[r2SCAN molecular dynamics] S/Mo(100) at a coverage of 10.1 atoms/nm², recoil ejection of S from the surface, momentum imparted along the outward normal to the topmost atom, S, held to the surface by 4 S-Mo bonds, 0.79 nm² surface cell at 0 K (remark: not checked against measurements): estimated residual outward kinetic energy of S after escape, for a recoil energy of 5.7 eV = 0.18 eV, estimated residual outward kinetic energy of S after escape, for a recoil energy of 7.866 eV = 2.38 eV